Computed values

According to r2SCAN, an O atom (bonded to 2 In and 1 Ga; 3.72 Å from the defect) at an O vacancy holding one H (charge +1; as H on metal; the missing O was bonded to 1 In, 1 Ga and 2 Zn; nearest metals Ga at 1.9 Å, In at 2.3 Å, Zn at 2.6 Å, Zn at 3.1 Å and In at 3.6 Å) in amorphous InGaZnO$_4$ (remark: not checked against measurements; a learned potential made the glass; includes a lasting rearrangement of the glass; without the cell's charged background, about 0.2 eV higher per unit of positive charge; with the core hole its sign may differ) has an initial-state O 1s core-level binding energy shift relative to the O average in the defect-free film of -0.02 eV and an O 1s binding energy shift without final-state effects, relative to the same atom in the absence of the defect of -0.01 eV.